At the r2SCAN+U level, SrMnO2I in Cmcm shows an isochoric specific heat at 298 K of 0.347 J/(g K).
According to r2SCAN+rVV10, tetragonal MgMnSe₂ in P4̄m2 has an isochoric specific heat at 298 K of 0.392 J/(g K).
According to r2SCAN meta-GGA, tetragonal BiCuOSe in P4/nmm has an isochoric specific heat at 298 K of 0.252 J/(g K).
According to r2SCAN meta-GGA, SrGa2Si2O8 in C2/c has an isochoric specific heat at 298 K of 0.539 J/(g K).
At the r2SCAN meta-GGA level, orthorhombic InO₆Y₃ in Cmc2₁ shows an isochoric specific heat at 298 K of 0.421 J/(g K).
According to r2SCAN meta-GGA, monoclinic AsBa₂OPZn₂ in Cm has an isochoric specific heat at 298 K of 0.311 J/(g K).
At the r2SCAN+U level, orthorhombic B₃CoLaO₇ in Cmme shows an isochoric specific heat at 298 K of 0.507 J/(g K).
According to r2SCAN meta-GGA, rhombohedral Ca₃O₆Te in R3̄ has an isochoric specific heat at 298 K of 0.558 J/(g K).
At the r2SCAN meta-GGA level, orthorhombic Ca₃H₂Pb in Cmcm shows an isochoric specific heat at 298 K of 0.322 J/(g K).
According to r2SCAN meta-GGA, trigonal BaGeO₆Te in P312 has an isochoric specific heat at 298 K of 0.379 J/(g K).
At the r2SCAN+rVV10 level, Tl2PaI2Cl4 in C2/m shows an isochoric specific heat at 298 K of 0.210 J/(g K).
At the r2SCAN+U level, rhombohedral Al₃FeO₈Zn₂ in R3̄m shows an isochoric specific heat at 298 K of 0.619 J/(g K).